First-principles data

[r2SCAN+rVV10] GaNb2Te4 in C2/m: first-neighbor distance r(Nb–Te) = 2.76 angstrom, first-neighbor distance r(Ga–Te) = 3.05 angstrom
[r2SCAN] Sr2Ni16Al in R3m: first-neighbor distance r(Ni–Al) = 2.31 angstrom, nearest-neighbour Ni–Ni distance = 2.37 angstrom, first-neighbor distance r(Sr–Ni) = 2.99 angstrom
[r2SCAN+rVV10] Rb2GdTbS4 in P-3m1: first-neighbor distance r(Tb–S) = 2.78 angstrom, first-neighbor distance r(Gd–S) = 2.79 angstrom, first-neighbor distance r(Rb–S) = 3.30 angstrom
[r2SCAN+rVV10] LaIn3Se6 in P21/m: first-neighbor distance r(In–Se) = 2.67 angstrom, first-neighbor distance r(La–Se) = 2.99 angstrom
[r2SCAN+U+rVV10] Cs3CdMn2Cl9 in P-3m1: first-neighbor distance r(Mn–Cl) = 2.53 angstrom, first-neighbor distance r(Cd–Cl) = 2.62 angstrom, first-neighbor distance r(Cs–Cl) = 3.62 angstrom
[r2SCAN] CaZn6Si2 in P4/mmm: nearest-neighbour Si–Si distance = 2.41 angstrom, first-neighbor distance r(Zn–Si) = 2.50 angstrom, nearest-neighbour Zn–Zn distance = 2.71 angstrom, first-neighbor distance r(Ca–Si) = 3.10 angstrom
[r2SCAN] Mg16Al12Ge in R3m: nearest-neighbour Al–Al distance = 2.67 angstrom, first-neighbor distance r(Mg–Ge) = 2.77 angstrom, first-neighbor distance r(Mg–Al) = 2.86 angstrom, nearest-neighbour Mg–Mg distance = 2.99 angstrom
[r2SCAN] Y2Ni9Ga in Cmmm: nearest-neighbour Ni–Ni distance = 2.41 angstrom, first-neighbor distance r(Ni–Ga) = 2.43 angstrom, first-neighbor distance r(Y–Ni) = 2.78 angstrom
[r2SCAN] MgGa3 in Pmm2: nearest-neighbour Ga–Ga distance = 2.83 angstrom, first-neighbor distance r(Mg–Ga) = 2.88 angstrom
[r2SCAN+U] K4Mn2O7 in C2/m: first-neighbor distance r(Mn–O) = 1.66 angstrom, first-neighbor distance r(K–O) = 2.56 angstrom
[r2SCAN] KBa2TeO6 in P2_1/c: first-neighbor distance r(Te–O) = 1.92 angstrom, first-neighbor distance r(K–O) = 2.57 angstrom, first-neighbor distance r(Ba–O) = 2.69 angstrom
[r2SCAN] Ti6Co2Pt in Immm: first-neighbor distance r(Ti–Co) = 2.31 angstrom, first-neighbor distance r(Ti–Pt) = 2.60 angstrom
[r2SCAN] Ag2Zn3Ga8 in Cmmm: first-neighbor distance r(Ag–Ga) = 2.58 angstrom, first-neighbor distance r(Zn–Ga) = 2.67 angstrom, nearest-neighbour Zn–Zn distance = 2.69 angstrom
[r2SCAN] MgNi2B2 in I4/mmm: nearest-neighbour B–B distance = 1.78 angstrom, first-neighbor distance r(Ni–B) = 2.09 angstrom, first-neighbor distance r(Mg–B) = 2.58 angstrom
[r2SCAN] YMn2Ga4 in I4/mmm: nearest-neighbour Ga–Ga distance = 2.59 angstrom, nearest-neighbour Mn–Mn distance = 2.64 angstrom, first-neighbor distance r(Y–Ga) = 2.86 angstrom
[r2SCAN] Ba2PdAuAl6 in R-3m: first-neighbor distance r(Pd–Al) = 2.47 angstrom, first-neighbor distance r(Au–Al) = 2.67 angstrom, first-neighbor distance r(Ba–Al) = 3.55 angstrom
[r2SCAN+rVV10] C19H12O2S2 in C2/c: first-neighbor distance r(C–H) = 1.08 angstrom, first-neighbor distance r(C–O) = 1.24 angstrom, nearest-neighbour C–C distance = 1.36 angstrom, first-neighbor distance r(C–S) = 1.70 angstrom
[r2SCAN+rVV10] Ba6SbPo2I3 in C2/m: first-neighbor distance r(Ba–Sb) = 3.39 angstrom, first-neighbor distance r(Ba–Po) = 3.49 angstrom, first-neighbor distance r(Ba–I) = 3.57 angstrom
[r2SCAN] Fe3Rh4Zn in R-3m: first-neighbor distance r(Fe–Rh) = 2.55 angstrom, first-neighbor distance r(Rh–Zn) = 2.60 angstrom
[r2SCAN] HfRhIrSn in F-43m: first-neighbor distance r(Hf–Ir) = 2.81 angstrom, first-neighbor distance r(Hf–Rh) = 2.81 angstrom, first-neighbor distance r(Rh–Sn) = 2.81 angstrom
[r2SCAN] HfV6P4 in P-6m2: first-neighbor distance r(V–P) = 2.33 angstrom, first-neighbor distance r(Hf–P) = 2.79 angstrom
[r2SCAN] LiTl3F6 in Fm-3m: first-neighbor distance r(Li–F) = 2.07 angstrom, first-neighbor distance r(Tl–F) = 2.17 angstrom
[r2SCAN] Rb3AgF8 in P6_3mc: first-neighbor distance r(Ag–F) = 1.93 angstrom, first-neighbor distance r(Rb–F) = 2.60 angstrom
[r2SCAN] Zn2GaAsO6 in C2/c: first-neighbor distance r(As–O) = 1.77 angstrom, first-neighbor distance r(Ga–O) = 1.92 angstrom, first-neighbor distance r(Zn–O) = 1.92 angstrom